compound & space group & method & small-sphere absorption in water over the 400–700 nm range [μm²/μm³] & small-sphere absorption in water over the 700–1350 nm range [μm²/μm³] \\
\hline
HfScTi & Cmcm & DFT-r2SCAN & 14 & 5.2 \\